Computed values

Task: estimate the PBEsol ΔSCF on r2SCAN+rVV10 geometries result for a surface Mg atom (bonded to H and 5 O; level with the adsorbate-free surface's top heavy atom; one of 2 alike) beside intact adsorbed SiH3(NMe2) on bare (100) face of MgO (surface coverage 0.71 nm⁻²) (remark: its lab check passed, but had no case like this; its calibration, in a metal, may not carry over).
Answer: BE(Mg 2p3/2) relative to E_vac of the surface prior to adsorption (single-line experimental calibration) 53.53 eV